Computed values

near-interface V_Ga, fully strained (pseudomorphic) Al<sub>0.5</sub>Ga<sub>0.5</sub>N on GaN(0001), 3.5 Å deep in Al<sub>0.5</sub>Ga<sub>0.5</sub>N, from interface 2 (N-polar (000-1) GaN against Al<sub>0.5</sub>Ga<sub>0.5</sub>N), 4-fold N coordinated by HSE (remark: one site in one model; this method missed its lab check) => vertical level above valence band of GaN (charge -2 to -3) 2.80 eV, relaxation energy after the vertical transition (charge -2 to -3) 0.78 eV, vertical level above valence band of GaN (charge -3 to -2) 1.41 eV, relaxation energy after the vertical transition (charge -3 to -2) 0.61 eV, mass-weighted displacement ΔQ between the charge states (-2/-3) 1.5 amu^½ Å